Formula & Symmetry & Case & Theory & Result & measured \\
\hline
Zn$_4$SSe$_2$Te & Pmm2, #25 & uniaxial [100] strain of -2% & PBEsol & lattice constant a 3.940 Å; lattice constant b 4.020 Å; lattice constant c 11.41 Å; density 5.322 g/cm³; mean distance to the nearest neighbour 2.421 Å; shortest distance from Zn to its first shell of neighbours 2.349 Å & - \\
Sr$_2$AlTaO$_6$ & P4/mmm, #123 & - & PBEsol & lattice constant a 3.921 Å; lattice constant c 7.792 Å; density 6.641 g/cm³; mean distance to the nearest neighbour 2.078 Å & - \\
CuSnO$_2$ & - & atomically thin sheet & PBEsol & lattice constant a 3.782 Å; mean distance to the nearest neighbour 1.999 Å; height between the outermost atoms 1.522 Å; shortest distance from O to its first shell of neighbours 1.920 Å; longest distance from O to its first shell of neighbours 1.920 Å & - \\
KCdMn2F7 & Imma & - & PBE+U & lattice constant a 7.551 Å; lattice constant b 7.862 Å; lattice constant c 11.15 Å & - \\
GeSiO$_4$ & P$\bar{4}$2$_1$m, #113 & (001)-plane biaxial strain: +1.2% & PBEsol & lattice constant a 4.357 Å; lattice constant c 5.544 Å; density 5.198 g/cm³; mean distance to the nearest neighbour 1.793 Å; shortest distance from Ge to its first shell of neighbours 1.875 Å; longest distance from Ge to its first shell of neighbours 1.919 Å & - \\
RuSbAs & Pmn21 & -2% biaxial strain in the (010) plane & PBE & lattice constant a 3.061 Å; lattice constant b 6.557 Å; lattice constant c 5.636 Å; density 8.742 g/cm³; mean distance to the nearest neighbour 2.527 Å; shortest distance from As to its first shell of neighbours 2.465 Å & unstrained RuSbAs (loellingite, Pnnm): density 8.45 g/cm³ (298 K) \\
MoSSe & P-6m2 & +1% biaxial strain in the (0001) plane & PBE+D3(BJ) & lattice constant a 3.243 Å; lattice constant c 12.35 Å; density 6.111 g/cm³; mean distance to the nearest neighbour 2.471 Å; shortest distance from Se to its first shell of neighbours 2.521 Å; longest distance from Se to its first shell of neighbours 2.521 Å & - \\
SnMoSe$_4$ & P$\bar{3}$m1, #164 & P = 3 GPa & PBE+D3(BJ) & lattice constant a 3.464 Å; lattice constant c 24.08 Å; density 7.042 g/cm³; mean distance to the nearest neighbour 2.629 Å; shortest distance from Mo to its first shell of neighbours 2.562 Å; longest distance from Mo to its first shell of neighbours 2.565 Å & - \\
TiO$_2$ & Pnma, #62 & (001)-plane biaxial strain: -3% & PBEsol & lattice constant a 5.751 Å; lattice constant b 3.616 Å; lattice constant c 9.320 Å; density 2.737 g/cm³; mean distance to the nearest neighbour 1.812 Å; shortest distance from Ti to its first shell of neighbours 1.760 Å & unstrained TiO2 (rutile, P42/mnm): density 4.1 g/cm³ (powder) \\
Ge$_3$Si$_3$N$_8$ & P$\bar{6}$, #174 & (0001)-plane biaxial strain: -1.5% & PBEsol & lattice constant a 7.716 Å; lattice constant c 3.015 Å; density 4.425 g/cm³; mean distance to the nearest neighbour 1.753 Å; shortest distance from Si to its first shell of neighbours 1.718 Å; longest distance from Si to its first shell of neighbours 1.750 Å & - \\
InGe2TaTe8 & Cm & - & PBE+D3(BJ) & lattice constant a 15.31 Å; lattice constant b 3.918 Å; lattice constant c 11.30 Å; density 7.178 g/cm³; mean distance to the nearest neighbour 2.755 Å; β of the conventional cell 93.92 ° & - \\
Y6ScAlN8 & P2/m & - & PBEsol & lattice constant a 5.815 Å; lattice constant b 3.340 Å; lattice constant c 11.03 Å; density 5.643 g/cm³; mean distance to the nearest neighbour 2.339 Å; β of the conventional cell 99.78 ° & - \\